First-principles data

1. cinnabar HgTe(10-10) surface, thickness t = 6.5 Å: PBE+D3(BJ) electron affinity 4.28 eV; vs observed: HgTe (F-43m): electron affinity = 5.5 eV